Simulation summary

We ran r2SCAN ΔSCF on r2SCAN+rVV10 geometries on a surface Hf atom (bonded to 7 O, and to F of the adsorbate; 2.4 Å below the adsorbate-free surface's top heavy atom) beside reacted XeF2 (split into Xe (with no bond to the surface) and 2 × F (on Hf)) on hydroxylated monoclinic HfO2(-111), with 2.3 terminal OH, 2.3 bridging OH and 2.3 H2O per nm² (coverage 0.76 per nm²) (remark: its lab check passed, but had no case like this; other products may be lower; less sure for a transition metal in a compound) and found that its Hf 4f7/2 binding energy shift relative to the substrate peak is 0.52 eV, its initial-state part of BE(Hf 4f7/2) − BE(substrate Hf 4f7/2) is 0.43 eV and its ΔBE_final(Hf 4f7/2) vs. substrate peak is 0.09 eV.